We ran DFT-r2SCAN on CrFeB2 [Amm2, No. 38] and found that its calculated bandgap energy is 0.00 eV.
We ran rVV10 on AuBrCl [P2_1/m, No. 11] and found that its ρ is 6.306 g/cm3, its mean distance to the closest neighbouring atom is 2.539 Å, its cell parameter a is 6.688 Å, its lattice constant b is 3.746 Å, its lattice constant c is 7.142 Å and its conventional-cell β is 113.2 degrees.
We ran DFT-PBEsol on Li2TlBiBr6 [R-3, No. 148] and found that its mean atomic volume is 32.4 Å3/atom.
We ran SevenNet-0 (machine-learned potential) on Ti3Ir2CuGa2Al [Amm2, No. 38] and found that its bulk elastic modulus is 130 GPa.
We ran PET-OMat-S (machine-learned potential) on Ga2AlP2Sb [I-4m2, No. 119] and found that its bulk elastic modulus is 64 GPa.
Experiment gives unstrained TiCo2Al (L2_1, Fm-3m) a saturation moment per atom of 0.175 μB. We ran DFT-r2SCAN on Heusler TiCo2Al (biaxially strained by +3.6% in the (001) plane) and found that its net magnetic moment μ is 0.25 μB/atom.
When chalcopyrite silver aluminium sulfide is calculated with DFT-r2SCAN, the formation enthalpy is -0.92 eV atom⁻¹.
We ran mBEEF on Ag7In [Fm-3m, No. 225] and found that its mean atomic volume is 17.9 Å3/atom.
We ran PET-OMat-S (machine-learned potential) on LaRuC2 [Cmcm, No. 63] and found that its lowest optical phonon frequency at Γ (imaginary shown as negative) is 110.2 cm^-1.
When ordered In0.2Al0.8Sb0.8P0.2 [Cm, No. 8] is calculated with DFT-PBEsol (remark: doubtful), the directionally averaged hole effective mass (harmonic mean) is 0.175 m0.
When Zn2GeSiP4 [I-4] is calculated with PET-OMAD-S+D3(BJ) (machine-learned potential) (remark: without LO-TO splitting), the highest Γ-point phonon frequency is 480 cm^-1.
We ran DFT-r2SCAN on ordered KBaAs0.25P0.75 [P-43m, No. 215] and found that its mean atomic volume is 37.8 Å3/atom.